r2SCAN run on tetragonal Ti3CuAu2 (space group P4/nmm, #129) finished: ρ_calc = 10.41 g/cc, energy of cohesion = 4.48 eV/atom, electronic DOS g(E_F) = 0.49 per eV per atom
r2SCAN+rVV10 run on cubic Fr3Ga13As10 (space group Pm-3, #200), NSP calculation finished: ρ_calc = 6.08 g/cc, electronic DOS g(E_F) = 0.035 per eV per atom
r2SCAN+D4 run on orthorhombic SbTe3 (space group Cmcm, #63) finished: ρ_calc = 6.68 g/cc, formation energy with respect to competing phases = 153 meV per atom, electronic DOS g(E_F) = 0.54 per eV per atom
r2SCAN run on GeSi (space group R-3m) finished: ρ_calc = 3.90 g/cc, formation energy with respect to competing phases = 13 meV per atom, energy of cohesion = 4.26 eV/atom
r2SCAN run on trigonal ThAl4C4 (space group P-3m1, #164) finished: ρ_calc = 5.43 g/cc, formation energy with respect to competing phases = 82 meV per atom, energy of cohesion = 5.89 eV/atom
r2SCAN+U run on MoSi2O6 (space group C2/c) finished: ρ_calc = 3.73 g/cc, formation energy with respect to competing phases = 85 meV per atom
r2SCAN+rVV10 run on cubic ordered ZrNiSn0.25Ge0.75 (space group P-43m, #215) finished: ρ_calc = 7.54 g/cc, formation energy with respect to competing phases = 22 meV per atom, energy of cohesion = 5.74 eV/atom
r2SCAN+rVV10 run on monoclinic ordered Rb0.5Na0.25Li0.25CaI3 (space group C2/m, #12) finished: ρ_calc = 3.68 g/cc, formation energy with respect to competing phases = 31 meV per atom, energy of cohesion = 3.25 eV/atom
r2SCAN+rVV10 run on trigonal ReN2H (space group P3m1, #156) finished: ρ_calc = 10.09 g/cc, formation energy with respect to competing phases = -91 meV per atom, energy of cohesion = 5.20 eV/atom
PBEsol run on tetragonal Li4RhH4 (space group I4/m, #87) finished: ρ_calc = 2.86 g/cc, electronic DOS g(E_F) = 0.14 per eV per atom; vs experiment: density = 2.707 g/cm³ (tetragonal, single crystal, single-crystal X-ray diffraction)
r2SCAN run on rhombohedral Ta2Ni4Ir3Al6 (space group R3m, #160) finished: ρ_calc = 10.57 g/cc, formation energy with respect to competing phases = 85 meV per atom, energy of cohesion = 5.84 eV/atom, electronic DOS g(E_F) = 0.36 per eV per atom
r2SCAN run on VNi2Bi (space group Cmcm) finished: ρ_calc = 9.11 g/cc, formation energy with respect to competing phases = 118 meV per atom, energy of cohesion = 4.12 eV/atom, electronic DOS g(E_F) = 0.64 per eV per atom
r2SCAN+rVV10 run on cubic BaLa26HfAs26 (space group Pm-3m, #221) finished: ρ_calc = 7.02 g/cc, formation energy with respect to competing phases = 379 meV per atom, energy of cohesion = 5.06 eV/atom, electronic DOS g(E_F) = 0.42 per eV per atom
r2SCAN run on triclinic ScCo7Ga16 (space group P1, #1) finished: ρ_calc = 7.24 g/cc, formation energy with respect to competing phases = 97 meV per atom, energy of cohesion = 3.61 eV/atom, electronic DOS g(E_F) = 0.40 per eV per atom
r2SCAN run on hexagonal Pt2SnGe2 (space group P63/mmc, #194) finished: ρ_calc = 11.48 g/cc, formation energy with respect to competing phases = -5 meV per atom, energy of cohesion = 4.93 eV/atom, electronic DOS g(E_F) = 0.29 per eV per atom
r2SCAN+rVV10 run on tetragonal LiW3Si6 (space group P4/nmm, #129) finished: ρ_calc = 8.84 g/cc, formation energy with respect to competing phases = 73 meV per atom, energy of cohesion = 5.82 eV/atom, electronic DOS g(E_F) = 0.30 per eV per atom